First-principles data

| Compound | Symmetry | Method | me* [m_e] |
|---|---|---|---|
| ZrRhP | F-43m | mBJ | 0.40 |
| Al4As3Sb | P-4m2 | LDA | 0.16 |